Within PBE0-D3(BJ)/SMD//B3LYP-D4, the aqueous scission of the silicon–oxygen bond in Si(OSiH3)2(OH)-OSiH3 (a molecular model for SiO2) by HF in the presence of H3O⁺ (3 further explicit waters, etchant at 1 mol/L, its parts already together, associative path) (remark: this method missed its lab check; the change with temperature is unreliable) is found to have a log10 of the Eyring rate per bond in s⁻¹ (80 °C, 1 mol/L of preassociated etchant) of 0.1. the gas-phase reaction Ba(allyl)2 → Ba(allyl) + allyl was studied in PBE0-D3(BJ), where its shortest Ba-C distance to the leaving ligand in the reactant equals 2.850 Å, its longest Ba-C distance to the leaving ligand in the reactant equals 2.898 Å, its total Wiberg-Mayer bond order to the leaving ligand equals 0.39, its Bader charge on the leaving ligand in the reactant equals -0.74 e and its electronic dissociation energy to unrelaxed fragments equals 254 kJ/mol. the gas-phase ion-pair formation e⁻ + GaMe2(StBu) → GaMe2⁺ + StBu⁻ + e⁻ was studied in PBE0-D3(BJ)//ωB97X-D3(BJ) (remark: not checked against measurements), where its thermochemical threshold energy at 0 K equals 7.54 eV. Within r²SCAN, an In atom (bonded to 6 O at 2.12 to 2.31 Å) in In-Zn-O in the amorphous phase (In:Zn at. ratio 5:1) (defect-free, quenched sample 2) (remark: such values missed their lab check, which had only other elements; a learned potential made the glass) is found to have a quadrupole coupling C_Q of ¹¹⁵In of -95 MHz and a field-gradient asymmetry η of 0.58. Within RPBE//rev-vdW-DF2, SiI3CH2CHCH2* → CH2CHCH2* + SiI3* on Ni/Si-terminated NiSi(111) is found to have an activation barrier from the adsorbed reactant of 1.26 eV and an energy of the transition state relative to the gas-phase reactant of 0.84 eV. Within r²SCAN, antipolar orthorhombic (Pbca) HfO2 with Si on 6.25% of the cation sites (clamped to the polar phase's (111) plane at +2% biaxial strain, in its own lowest orientation, one quasi-random Hf30Si2O64 cell) (remark: not checked against measurements) is found to have a calculated band gap (counting any defect levels) of 4.40 eV. the reaction Al(CH3CH(CH2)CH3)2(CH3)* → Al(CH3CH(CH2)CH3)2* + CH3* on Al-terminated Al3Ta(110) was studied in optB88-vdW//rev-vdW-DF2 (remark: the same calculation in rev-vdW-DF2 missed its lab check), where its energy of the transition state relative to the gas-phase reactant equals -0.99 eV. Within rev-vdW-DF2, cyclo[CCH2CH(O)CHCHCH]* on Mo(110) (remark: this method missed its lab check) is found to have a formation energy (against H2O(g), CH4(g) and H2(g)) of 3.83 eV. Within PBEsol ΔSCF on r2SCAN+rVV10 geometries, a C atom (bonded to 2 H and 2 C) of intact adsorbed CpH on bare RuAl(110) (coverage 1.00 per nm²) (remark: its lab check passed, but had no case like this) is found to have a core-level C 1s binding energy (from the Fermi level, calibrated to one measured line) of 284.41 eV. Within PBEsol ΔSCF on r2SCAN geometries, La on Al's site next to a vacancy of O in alpha-Al2O3 (R-3c) (charge 0, atom: Al with 5 O at 1.83 to 2.03 Å, 1.9 Å from the defect) (remark: such values missed their lab check, which had only other elements) is found to have a core-level Al 2p binding-energy shift (relative to the perfect crystal) of -0.90 eV. Within ωB97X-D3(BJ), the gas-phase ligand exchange Mo(N(CH3)2)4 + SiH2Cl2 → Mo(N(CH3)2)3Cl + SiH2ClN(CH3)2 is found to have a Mo-N distance (reacting bond in the first reactant) of 1.93 Å, a Mo-N Mayer bond order (reacting bond in the first reactant) of 0.96, a Hirshfeld charge on the Mo in the first reactant of 0.64 e, a Si-Cl distance (reacting bond in the second reactant) of 2.04 Å, a Si-Cl Mayer bond order (reacting bond in the second reactant) of 1.18 and a Hirshfeld charge on the Si in the second reactant of 0.35 e. interstitial O in amorphous In-Ga-Zn oxide (In:Ga:Zn = 1:1:2) (at a site where it rests at charge 0 as a peroxide ion, with O bonded to Zn at 2.01 Å, In at 2.17 Å, and O bonded to Zn at 1.97 Å, In at 2.29 Å) was studied in HSE06 (relaxed in HSE06) (remark: a learned potential made the glass; not checked against measurements, and a related check on crystals missed; one site in one model; includes a lasting rearrangement of the glass), where its transition level below conduction band (0/-1) equals 0.66 eV, its transition level below conduction band (-1/-2) equals 1.25 eV, its transition level above valence band (0/-2) equals 1.61 eV, its transition level above valence band (0/-1) equals 1.91 eV and its transition level above valence band (-1/-2) equals 1.32 eV.